First-principles data

* cubic CsLiO$_{4}$W [F$\bar{4}$3m]: r2SCAN+rVV10 enthalpy of formation -2.42 eV atom⁻¹
* 2H-BaNiO3 [P63/mmc]: r2SCAN+U, harmonic lowest ω$_{opt}$(Γ) (r2SCAN+U, < 0 if imaginary) 33 cm⁻¹, max. phonon frequency at q = 0 (r2SCAN+U, without NAC) 647 cm⁻¹, wavenumber of the softest cell-doubling mode from r²SCAN+U (negative when imaginary) -18 cm⁻¹, largest imaginary phonon frequency (r2SCAN+U, reported as negative, 0 if none) -18 cm⁻¹, upper limit of the r²SCAN+U phonon spectrum 668 cm⁻¹